Relaxed structures from a DFT study of P on N's site at the threading edge (a-type) dislocation in AlN (P63mc)

They can include metastable forms and reference structures, such as a clean host or a free molecule. Learned potentials proposed many of the starting structures, and made any amorphous part.

The defect in the dipole's cell (Al340N339P, charge +1, net moment 1 μB), relaxed in r2SCAN:
680
Lattice="26.4386 0 -0.0002 1.6211 26.9622 -0.0001 0 0 9.9566" pbc="T T T"
P 23.678 20.891 1.639
N 8.992 9.049 1.819
N 20.881 19.11 1.841
N 23.654 19.095 1.789
N 22.172 0.119 1.913
N 18.894 0.172 1.909
N 25.481 0.234 1.906
N 2.371 0.424 1.902
N 15.571 0.371 1.904
N 5.688 0.601 1.901
N 12.255 0.574 1.902
N 8.972 0.672 1.902
N 20.562 2.803 1.903
N 23.792 2.813 1.903
N 0.626 2.925 1.901
N 17.317 2.892 1.902
N 3.945 3.1 1.901
N 14.012 3.077 1.902
N 7.307 3.306 1.903
N 10.656 3.299 1.903
N 19.009 5.512 1.896
N 22.182 5.473 1.895
N 25.364 5.515 1.896
N 2.151 5.639 1.9
N 15.805 5.631 1.9
N 5.45 5.853 1.906
N 12.517 5.851 1.907
N 8.985 6.239 1.933
N 20.664 8.192 1.885
N 23.722 8.187 1.886
N 17.625 8.285 1.885
N 26.773 8.272 1.885
N 3.338 8.449 1.881
N 14.636 8.459 1.88
N 6.218 8.733 1.855
N 11.765 8.74 1.856
N 22.2 10.9 1.877
N 25.18 10.947 1.878
N 19.226 10.97 1.877
N 1.692 11.109 1.878
N 16.284 11.136 1.877
N 4.599 11.349 1.871
N 13.383 11.368 1.87
N 7.494 11.602 1.856
N 10.489 11.607 1.856
N 23.679 13.626 1.869
N 20.739 13.651 1.869
N 17.817 13.815 1.873
N 26.603 13.773 1.875
N 3.076 13.996 1.876
N 14.909 14.033 1.874
N 5.999 14.214 1.87
N 11.984 14.229 1.869
N 8.992 14.293 1.867
N 22.231 16.325 1.859
N 25.102 16.426 1.866
N 19.33 16.478 1.864
N 1.565 16.646 1.877
N 16.427 16.71 1.874
N 4.497 16.856 1.877
N 13.486 16.885 1.874
N 7.486 16.966 1.875
N 10.496 16.974 1.874
N 26.446 19.271 1.878
N 18.014 19.375 1.87
N 2.929 19.492 1.879
N 15.051 19.542 1.878
N 5.94 19.621 1.881
N 12.034 19.643 1.88
N 8.987 19.671 1.88
N 19.988 21.937 1.873
N 27.482 22.037 1.896
N 16.827 22.14 1.888
N 4.238 22.216 1.891
N 7.398 22.314 1.89
N 10.545 22.334 1.889
N 13.686 22.273 1.888
N 22.14 24.379 1.935
N 25.493 24.466 1.933
N 18.725 24.635 1.906
N 2.435 24.717 1.903
N 15.426 24.838 1.898
N 5.723 24.888 1.898
N 8.964 24.977 1.896
N 12.185 24.96 1.896
Al 18.92 1.996 2.481
Al 22.175 1.951 2.484
Al 25.452 2.049 2.481
Al 2.324 2.218 2.481
Al 15.624 2.171 2.481
Al 5.658 2.403 2.479
Al 12.298 2.379 2.479
Al 8.979 2.484 2.479
Al 20.585 4.612 2.481
Al 23.78 4.622 2.481
Al 0.566 4.724 2.481
Al 17.38 4.698 2.481
Al 3.841 4.888 2.483
Al 14.119 4.87 2.482
Al 7.205 5.095 2.502
Al 10.764 5.09 2.502
Al 19.112 7.314 2.482
Al 22.19 7.275 2.482
Al 25.276 7.315 2.483
Al 1.906 7.431 2.485
Al 16.061 7.429 2.483
Al 4.909 7.617 2.486
Al 13.07 7.617 2.485
Al 7.738 7.92 2.491
Al 10.248 7.924 2.492
Al 20.692 9.986 2.479
Al 23.704 9.979 2.48
Al 17.702 10.083 2.479
Al 26.705 10.067 2.481
Al 3.227 10.245 2.479
Al 14.753 10.259 2.477
Al 6.131 10.505 2.474
Al 11.855 10.515 2.473
Al 8.993 10.745 2.471
Al 22.201 12.679 2.478
Al 25.18 12.728 2.479
Al 19.231 12.757 2.475
Al 1.687 12.898 2.478
Al 16.297 12.932 2.474
Al 4.603 13.132 2.476
Al 13.387 13.155 2.474
Al 7.515 13.349 2.477
Al 10.474 13.356 2.476
Al 20.73 15.421 2.473
Al 23.689 15.385 2.482
Al 26.62 15.548 2.479
Al 17.811 15.605 2.472
Al 3.094 15.779 2.478
Al 14.904 15.826 2.474
Al 6.022 15.984 2.478
Al 11.97 16.001 2.476
Al 8.995 16.059 2.477
Al 22.226 18.062 2.483
Al 25.114 18.166 2.497
Al 19.365 18.255 2.465
Al 1.543 18.421 2.482
Al 16.477 18.503 2.473
Al 4.476 18.636 2.48
Al 7.479 18.743 2.478
Al 13.514 18.669 2.475
Al 10.504 18.753 2.476
Al 21.293 20.794 2.534
Al 26.093 20.969 2.54
Al 18.313 21.145 2.468
Al 2.725 21.261 2.471
Al 15.21 21.324 2.472
Al 5.853 21.4 2.476
Al 12.097 21.427 2.474
Al 8.979 21.454 2.475
Al 20.301 23.689 2.485
Al 27.29 23.811 2.487
Al 17.007 23.918 2.475
Al 4.134 23.997 2.478
Al 7.368 24.101 2.476
Al 10.57 24.123 2.476
Al 13.772 24.061 2.475
Al 22.129 26.264 2.483
Al 25.482 26.338 2.479
Al 18.798 26.43 2.482
Al 2.379 26.509 2.482
Al 15.487 26.632 2.478
Al 5.69 26.681 2.478
Al 8.965 26.775 2.477
Al 12.213 26.758 2.476
Al 23.834 23.809 2.603
N 7.706 7.83 4.343
N 10.279 7.83 4.343
N 8.994 10.715 4.328
N 22.254 18.02 4.328
N 19.356 18.221 4.34
N 18.925 2.002 4.393
N 22.177 1.956 4.395
N 25.452 2.071 4.389
N 2.323 2.248 4.39
N 15.627 2.193 4.392
N 5.66 2.429 4.393
N 12.296 2.403 4.394
N 8.979 2.507 4.394
N 20.588 4.618 4.386
N 23.779 4.631 4.385
N 0.561 4.741 4.385
N 17.386 4.706 4.386
N 3.835 4.911 4.388
N 14.126 4.887 4.389
N 7.219 5.127 4.395
N 10.75 5.12 4.396
N 19.119 7.308 4.374
N 22.191 7.272 4.375
N 25.271 7.313 4.374
N 1.891 7.425 4.371
N 16.077 7.416 4.371
N 4.877 7.594 4.364
N 13.102 7.589 4.364
N 20.691 9.974 4.368
N 23.706 9.97 4.368
N 17.698 10.065 4.367
N 26.71 10.054 4.368
N 3.231 10.227 4.366
N 14.749 10.236 4.365
N 6.135 10.478 4.354
N 11.852 10.485 4.353
N 19.22 12.736 4.361
N 22.201 12.665 4.362
N 25.191 12.713 4.364
N 1.7 12.882 4.366
N 16.282 12.908 4.363
N 4.616 13.113 4.362
N 13.373 13.132 4.361
N 7.523 13.33 4.351
N 10.466 13.335 4.35
N 20.723 15.396 4.35
N 23.699 15.365 4.356
N 26.628 15.539 4.362
N 17.795 15.578 4.359
N 3.101 15.768 4.366
N 14.89 15.804 4.363
N 6.028 15.97 4.362
N 8.994 16.047 4.359
N 11.96 15.985 4.36
N 25.068 18.173 4.353
N 1.514 18.427 4.366
N 16.474 18.486 4.365
N 4.467 18.629 4.371
N 7.475 18.738 4.369
N 10.501 18.747 4.368
N 13.51 18.658 4.367
N 21.32 20.772 4.363
N 18.321 21.149 4.379
N 26.018 21.074 4.439
N 2.71 21.272 4.376
N 15.216 21.325 4.379
N 5.846 21.406 4.379
N 12.099 21.43 4.377
N 8.977 21.459 4.377
N 20.336 23.717 4.403
N 17.019 23.938 4.391
N 27.29 23.852 4.393
N 4.128 24.018 4.39
N 7.365 24.117 4.385
N 10.57 24.136 4.384
N 13.776 24.076 4.386
N 22.155 26.231 4.403
N 25.478 26.34 4.387
N 2.376 26.544 4.392
N 18.808 26.453 4.397
N 5.689 26.707 4.391
N 15.489 26.656 4.392
N 8.965 26.796 4.389
N 12.213 26.779 4.389
N 23.902 23.531 4.462
Al 5.44 5.865 4.942
Al 12.53 5.86 4.941
Al 8.988 6.299 4.862
Al 8.992 8.99 4.942
Al 20.878 19.08 4.935
Al 18.885 0.2 4.971
Al 22.177 0.155 4.975
Al 25.499 0.286 4.972
Al 15.564 0.401 4.97
Al 2.383 0.465 4.97
Al 5.694 0.628 4.966
Al 12.252 0.598 4.966
Al 8.973 0.693 4.965
Al 20.56 2.827 4.969
Al 23.796 2.843 4.969
Al 17.312 2.917 4.966
Al 0.633 2.96 4.966
Al 3.949 3.133 4.964
Al 14.01 3.104 4.963
Al 7.309 3.335 4.957
Al 10.656 3.326 4.957
Al 19.012 5.524 4.964
Al 22.182 5.487 4.966
Al 25.363 5.531 4.964
Al 15.813 5.643 4.959
Al 2.145 5.656 4.959
Al 20.664 8.189 4.967
Al 23.721 8.186 4.967
Al 17.627 8.277 4.966
Al 26.772 8.268 4.967
Al 3.334 8.437 4.966
Al 14.642 8.443 4.965
Al 6.223 8.7 4.956
Al 11.761 8.704 4.956
Al 22.199 10.887 4.968
Al 25.187 10.933 4.969
Al 19.217 10.953 4.966
Al 1.703 11.091 4.967
Al 16.273 11.114 4.965
Al 4.614 11.326 4.964
Al 13.371 11.343 4.962
Al 7.508 11.572 4.961
Al 10.478 11.577 4.96
Al 20.727 13.625 4.966
Al 23.684 13.601 4.971
Al 17.799 13.789 4.963
Al 26.618 13.75 4.969
Al 3.095 13.974 4.967
Al 14.891 14.008 4.963
Al 6.017 14.191 4.965
Al 11.97 14.206 4.963
Al 8.994 14.274 4.962
Al 22.218 16.279 4.966
Al 19.313 16.448 4.96
Al 25.109 16.394 4.977
Al 1.576 16.628 4.972
Al 16.413 16.684 4.962
Al 4.51 16.836 4.969
Al 13.475 16.865 4.965
Al 7.492 16.951 4.967
Al 10.494 16.96 4.965
Al 18.02 19.349 4.96
Al 26.409 19.261 4.983
Al 2.923 19.479 4.976
Al 15.051 19.527 4.967
Al 5.941 19.612 4.971
Al 12.034 19.635 4.968
Al 8.988 19.665 4.968
Al 20.012 21.905 4.956
Al 16.83 22.14 4.966
Al 27.54 22.076 4.981
Al 4.248 22.225 4.972
Al 7.402 22.321 4.969
Al 10.548 22.339 4.968
Al 13.687 22.277 4.968
Al 22.078 24.402 4.993
Al 25.591 24.557 4.987
Al 18.716 24.656 4.976
Al 2.464 24.763 4.978
Al 5.733 24.913 4.971
Al 15.424 24.857 4.969
Al 8.968 24.994 4.968
Al 12.186 24.975 4.967
Al 23.587 19.042 5.073
Al 24.311 21.748 5.186
N 6.219 8.734 6.834
N 11.765 8.74 6.834
N 8.992 9.049 6.798
N 4.599 11.35 6.849
N 13.382 11.367 6.848
N 7.494 11.602 6.834
N 10.489 11.607 6.834
N 20.73 13.632 6.845
N 23.68 13.615 6.849
N 6 14.214 6.848
N 11.983 14.229 6.847
N 8.992 14.293 6.845
N 22.207 16.271 6.831
N 19.313 16.454 6.843
N 20.833 19.029 6.797
N 26.435 19.279 6.842
N 22.178 0.129 6.894
N 18.901 0.17 6.889
N 25.495 0.264 6.885
N 2.377 0.432 6.88
N 15.574 0.368 6.883
N 5.69 0.603 6.88
N 12.256 0.574 6.88
N 8.973 0.672 6.88
N 20.561 2.806 6.88
N 23.793 2.819 6.881
N 0.631 2.934 6.879
N 17.318 2.891 6.881
N 3.948 3.104 6.879
N 14.013 3.076 6.88
N 7.308 3.307 6.881
N 10.657 3.299 6.881
N 19.008 5.512 6.874
N 22.181 5.474 6.873
N 25.365 5.516 6.875
N 2.153 5.642 6.878
N 15.804 5.63 6.878
N 12.517 5.85 6.885
N 5.452 5.854 6.885
N 8.985 6.239 6.912
N 20.663 8.191 6.863
N 23.722 8.186 6.864
N 17.624 8.282 6.863
N 26.774 8.272 6.863
N 3.339 8.45 6.859
N 14.636 8.458 6.858
N 22.2 10.896 6.855
N 25.182 10.945 6.856
N 19.223 10.963 6.854
N 1.693 11.108 6.856
N 16.282 11.132 6.855
N 17.811 13.806 6.851
N 26.607 13.769 6.854
N 3.077 13.998 6.854
N 14.906 14.032 6.852
N 25.112 16.41 6.851
N 1.567 16.651 6.857
N 16.422 16.707 6.853
N 4.498 16.856 6.855
N 13.483 16.885 6.852
N 7.486 16.965 6.853
N 10.495 16.974 6.852
N 23.583 19.048 6.887
N 18.002 19.369 6.851
N 2.927 19.495 6.862
N 15.044 19.543 6.855
N 5.94 19.62 6.86
N 12.031 19.644 6.858
N 8.986 19.671 6.859
N 19.996 21.921 6.859
N 16.825 22.14 6.867
N 27.554 22.071 6.863
N 4.251 22.219 6.87
N 7.402 22.314 6.868
N 10.546 22.334 6.867
N 13.685 22.274 6.867
N 22.141 24.383 6.901
N 18.733 24.626 6.889
N 25.579 24.576 6.881
N 2.453 24.736 6.885
N 15.428 24.837 6.877
N 5.728 24.891 6.877
N 8.965 24.977 6.875
N 12.186 24.96 6.875
N 24.398 21.909 7.126
Al 8.993 10.745 7.45
Al 22.224 18.015 7.433
Al 25.059 18.19 7.438
Al 26.105 21.025 7.401
Al 23.932 23.711 7.417
Al 18.922 1.993 7.459
Al 22.174 1.954 7.461
Al 25.458 2.063 7.462
Al 2.327 2.224 7.46
Al 15.626 2.169 7.459
Al 5.659 2.404 7.458
Al 12.298 2.378 7.458
Al 8.98 2.485 7.457
Al 20.584 4.614 7.459
Al 23.78 4.625 7.46
Al 0.568 4.729 7.46
Al 17.38 4.696 7.459
Al 3.843 4.891 7.462
Al 14.12 4.869 7.461
Al 7.206 5.096 7.48
Al 10.764 5.089 7.48
Al 19.111 7.313 7.46
Al 22.19 7.275 7.46
Al 25.276 7.316 7.461
Al 1.907 7.433 7.463
Al 16.06 7.427 7.461
Al 4.91 7.618 7.464
Al 13.069 7.616 7.463
Al 7.738 7.92 7.469
Al 10.248 7.924 7.47
Al 20.691 9.984 7.457
Al 23.704 9.978 7.458
Al 17.699 10.08 7.457
Al 26.706 10.066 7.459
Al 3.228 10.245 7.457
Al 14.752 10.257 7.455
Al 6.132 10.506 7.452
Al 11.855 10.514 7.451
Al 19.224 12.747 7.453
Al 22.199 12.675 7.454
Al 25.183 12.725 7.456
Al 1.689 12.897 7.456
Al 16.292 12.928 7.453
Al 4.603 13.132 7.454
Al 13.385 13.154 7.452
Al 7.515 13.349 7.455
Al 10.474 13.355 7.454
Al 20.716 15.397 7.45
Al 23.689 15.379 7.451
Al 26.622 15.548 7.455
Al 17.798 15.592 7.451
Al 3.094 15.782 7.456
Al 14.899 15.824 7.452
Al 6.022 15.984 7.457
Al 11.968 16.001 7.455
Al 8.994 16.059 7.456
Al 19.332 18.221 7.45
Al 1.524 18.432 7.458
Al 16.465 18.501 7.451
Al 4.472 18.636 7.457
Al 7.478 18.743 7.456
Al 13.51 18.669 7.454
Al 10.503 18.753 7.455
Al 21.199 20.667 7.478
Al 18.3 21.139 7.45
Al 2.737 21.269 7.459
Al 15.208 21.323 7.451
Al 5.857 21.401 7.455
Al 12.097 21.427 7.453
Al 8.98 21.454 7.454
Al 20.33 23.683 7.465
Al 27.298 23.837 7.462
Al 17.011 23.918 7.455
Al 4.139 24.001 7.457
Al 7.369 24.102 7.455
Al 10.57 24.123 7.454
Al 13.772 24.061 7.453
Al 22.144 26.244 7.464
Al 18.805 26.425 7.46
Al 25.498 26.361 7.469
Al 2.384 26.523 7.461
Al 15.488 26.631 7.456
Al 5.692 26.684 7.457
Al 8.966 26.775 7.455
Al 12.214 26.758 7.455
Al 24.279 21.761 9.165
N 1.891 7.424 9.35
N 16.077 7.416 9.35
N 4.877 7.593 9.342
N 13.102 7.589 9.342
N 7.706 7.83 9.321
N 10.279 7.83 9.322
N 20.69 9.973 9.346
N 23.706 9.969 9.347
N 17.697 10.064 9.346
N 26.71 10.053 9.347
N 3.232 10.226 9.345
N 14.749 10.236 9.344
N 6.135 10.478 9.332
N 11.851 10.484 9.332
N 8.994 10.715 9.306
N 19.216 12.731 9.341
N 22.2 12.662 9.34
N 25.193 12.71 9.342
N 1.703 12.879 9.344
N 16.281 12.908 9.342
N 4.617 13.112 9.34
N 13.373 13.132 9.339
N 7.523 13.329 9.329
N 10.466 13.335 9.329
N 20.712 15.381 9.334
N 23.698 15.36 9.334
N 26.635 15.53 9.343
N 17.793 15.578 9.339
N 3.104 15.767 9.345
N 14.889 15.804 9.342
N 6.029 15.97 9.34
N 8.994 16.047 9.338
N 11.96 15.985 9.339
N 22.203 17.972 9.308
N 19.355 18.224 9.33
N 25.099 18.153 9.323
N 1.517 18.424 9.348
N 16.473 18.486 9.343
N 4.469 18.629 9.348
N 7.476 18.738 9.347
N 10.501 18.747 9.346
N 13.511 18.658 9.346
N 21.362 20.752 9.269
N 26.042 21.025 9.295
N 18.925 2.003 9.372
N 22.177 1.958 9.374
N 25.452 2.068 9.372
N 2.322 2.246 9.369
N 15.627 2.192 9.37
N 5.66 2.428 9.372
N 12.296 2.402 9.372
N 8.979 2.506 9.372
N 20.588 4.618 9.364
N 23.78 4.631 9.364
N 0.561 4.739 9.364
N 17.386 4.706 9.364
N 3.835 4.91 9.367
N 14.126 4.886 9.367
N 7.219 5.127 9.374
N 10.75 5.12 9.374
N 19.118 7.307 9.353
N 22.191 7.271 9.354
N 25.271 7.312 9.353
N 18.342 21.146 9.358
N 2.699 21.274 9.37
N 15.223 21.325 9.358
N 5.843 21.407 9.36
N 12.101 21.43 9.356
N 8.976 21.459 9.356
N 23.886 23.61 9.367
N 20.36 23.713 9.383
N 27.261 23.841 9.385
N 17.025 23.936 9.37
N 4.123 24.017 9.369
N 7.364 24.117 9.364
N 10.571 24.136 9.362
N 13.778 24.075 9.364
N 22.153 26.237 9.388
N 25.478 26.335 9.391
N 18.811 26.45 9.374
N 2.373 26.539 9.373
N 5.688 26.706 9.37
N 15.49 26.655 9.37
N 8.965 26.795 9.368
N 12.214 26.778 9.368
Al 8.987 6.298 9.84
Al 18.888 0.199 9.944
Al 22.174 0.155 9.947
Al 25.494 0.278 9.948
Al 15.566 0.398 9.947
Al 2.38 0.46 9.948
Al 5.693 0.627 9.945
Al 12.252 0.598 9.944
Al 8.973 0.692 9.943
Al 20.56 2.827 9.947
Al 23.796 2.842 9.947
Al 17.313 2.916 9.944
Al 0.632 2.958 9.945
Al 3.948 3.132 9.942
Al 14.01 3.103 9.941
Al 7.309 3.335 9.935
Al 10.656 3.326 9.935
Al 19.011 5.523 9.943
Al 22.182 5.486 9.944
Al 25.363 5.53 9.943
Al 15.813 5.642 9.937
Al 2.145 5.655 9.938
Al 5.44 5.864 9.92
Al 12.53 5.859 9.92
Al 20.664 8.188 9.945
Al 23.722 8.185 9.945
Al 17.627 8.276 9.945
Al 26.772 8.267 9.945
Al 3.334 8.436 9.945
Al 14.642 8.443 9.943
Al 6.223 8.699 9.935
Al 11.761 8.704 9.934
Al 8.992 8.99 9.92
Al 19.216 10.95 9.945
Al 22.198 10.884 9.946
Al 25.187 10.931 9.947
Al 1.704 11.089 9.946
Al 16.272 11.114 9.943
Al 4.614 11.326 9.942
Al 13.37 11.343 9.941
Al 7.508 11.572 9.939
Al 10.478 11.577 9.938
Al 20.723 13.616 9.946
Al 23.685 13.595 9.946
Al 26.621 13.745 9.946
Al 17.798 13.789 9.942
Al 3.096 13.973 9.944
Al 14.89 14.008 9.941
Al 6.017 14.191 9.943
Al 11.97 14.206 9.942
Al 8.994 14.274 9.941
Al 22.207 16.249 9.948
Al 19.311 16.447 9.94
Al 25.117 16.377 9.943
Al 1.579 16.626 9.947
Al 16.412 16.684 9.941
Al 4.512 16.836 9.947
Al 13.475 16.865 9.944
Al 7.493 16.952 9.945
Al 10.494 16.96 9.944
Al 23.583 18.942 9.884
Al 20.877 19.083 9.926
Al 26.418 19.273 9.943
Al 18.017 19.35 9.941
Al 15.052 19.527 9.947
Al 5.941 19.612 9.949
Al 12.034 19.635 9.947
Al 8.988 19.665 9.947
Al 20.049 21.901 9.923
Al 16.841 22.139 9.946
Al 27.491 22.051 9.942
Al 7.401 22.321 9.948
Al 10.548 22.339 9.946
Al 13.691 22.276 9.946
Al 22.127 24.395 9.938
Al 18.727 24.652 9.949
Al 5.73 24.911 9.949
Al 15.427 24.856 9.947
Al 8.968 24.993 9.946
Al 12.187 24.975 9.945
Al 2.925 19.477 9.95
Al 4.241 22.225 9.951
Al 25.53 24.525 9.953
Al 2.448 24.752 9.951
